Calculated properties

PBEsol ΔSCF on HSE06 geometries gives a Si atom (bonded to 3 Si at 2.35 to 2.50 Å; 2.1 Å from the defect's centre; 3.7 Å into the Si from the interface) at a Si vacancy (charge 0; 4.8 Å into the Si from the interface) in a stack of structural model 3 of SiO$_{2}$ on (001)-oriented Si (remark: atoms' shifts narrowly missed their lab check; one small model of the interface; the frozen core made Si's shifts 12% too large in test molecules) a Si 2p core-level shift relative to the mean binding energy inside defect-free Si of 0.15 eV, a ΔE$_{init}$(Si 2p) relative to the mean binding energy inside the defect-free Si of 0.53 eV and a Si 2p XPS shift, screening part (ref. average peak position inside defect-free silicon) of -0.38 eV.